Computed values

Within r2SCAN meta-GGA, Li3ClI2 [Imm2, orthorhombic] ((001) in-plane biaxial strain of +0.75%) is found to have a lowest optical-branch frequency at the BZ center (negative for an imaginary mode) of 46.95 cm-1, a mean electronic dielectric constant ε_∞ of 2.895 and a long-wavelength refractive index n_∞ averaged over polarisation directions of 1.701. Within HSE06 hybrid DFT, Ga4AlN2As3 [R3m, rhombohedral] ((0001) in-plane biaxial strain of -0.5%) is found to have a calculated band-gap energy of 0.00 eV.